Simulation summary

r²SCAN run on PbFBr, 2D slab finished: EA = 4.0 eV
LDA run on PbFCl, 2D slab finished: EA = 4.0 eV
BLYP run on TiSn2Se6, 2D slab finished: EA = 5.4 eV
LDA run on CoCrS2Br2, 2D slab, +1% uniaxial strain along the shortest lattice vector finished: EA = 5.7 eV
r²SCAN run on HfSSe, sheet (remark: doubtful) finished: EA = 4.9 eV
LDA run on SnS2, 2D slab, -2.4% in-plane biaxial strain finished: EA = 5.3 eV
WC run on MgCl2, 2D slab, +0.5% in-plane biaxial strain finished: EA = 2.0 eV
rSCAN run on ordered In0.75Ga0.25Te, 2D slab, -1.5% uniaxial strain along the shortest lattice vector (remark: doubtful) finished: EA = 4.0 eV
HSE06@PBE run on As2Se3, 2D slab, +2.4% in-plane biaxial strain finished: EA = 4.6 eV
r2SCAN+D3(BJ) run on SnGeBi4Se8, 2D slab (remark: doubtful) finished: EA = 5.7 eV
optPBE-vdW run on ordered Hf0.8Zr0.2Se2, 2D slab, +0.75% in-plane biaxial strain finished: EA = 5.1 eV
HSE06 run on VBr3, 2D slab, at the lattice parameters of VCl3 finished: EA = 4.8 eV
PBEsol run on Ge2Bi2Se5, sheet, +0.5% biaxial strain in its plane finished: EA = 4.9 eV
sX-LDA run on GeBiSbS4, sheet (remark: doubtful) finished: EA = 6.2 eV
MS2 run on BiSbTe3, sheet finished: EA = 4.3 eV
PBEsol run on WMoS3Te, sheet, +0.8% biaxial strain in its plane (remark: doubtful) finished: EA = 4.5 eV